DFT results

| formula | symmetry | system | method | remark | formation enthalpy [eV atom⁻¹] |
|---|---|---|---|---|---|
| Co₂NiGe | #225 | - | SevenNet-l3i5 (machine-learned potential) | - | -0.14 |
| CuGaW₂O₈ | #3 | - | PBE | - | -1.80 |
| In₂SeS | #8 | Cm-ordered, unlike-pair fraction 39% | PBEsol+D3(BJ) | doubtful: it includes the strain energy of another functional's geometry | -0.50 |
| TaW₂Nb₂ | #139 | - | r²SCAN | doubtful: it includes the strain energy of another functional's geometry | -0.04 |
| RuTaCN | #186 | - | r²SCAN | - | -0.18 |
| Sn₄ZnO₅ | #166 | - | PBE | doubtful: it includes the strain energy of another functional's geometry | -0.81 |
| lanthanum gallate | #74 | - | r²SCAN | doubtful: it includes the strain energy of another functional's geometry | -3.01 |
| Co₃PdSi₈ | #47 | - | revPBE | doubtful: it includes the strain energy of another functional's geometry | -0.35 |
| scandium aluminate | #155 | - | PBE | doubtful: it includes the strain energy of another functional's geometry | -3.20 |
| Rb₂PdF₆ | #225 | - | PBEsol | - | -2.12 |
| Bi₂ScLuO₆ | #156 | - | SevenNet-l3i5 (machine-learned potential) | - | -2.26 |
| CdGa₂SnO₆ | #164 | - | r2SCAN+D3(BJ) | - | -1.76 |
| HgInO2 | P4mm | - | PBE+D3 | doubtful: it includes the strain energy of another functional's geometry | -0.54 |
| Ti2Nb2VN5 | I4mm | - | SCAN | doubtful: it includes the strain energy of another functional's geometry | -1.39 |
| Sc3Al2InN6 | C2/m | - | MACE-MPA-0 (machine-learned potential) | - | -1.22 |
| Sc₅Al₃N₈ | #10 | Pm-ordered, unlike-pair fraction 46% | MACE-MPA-0 (machine-learned potential) | - | -1.63 |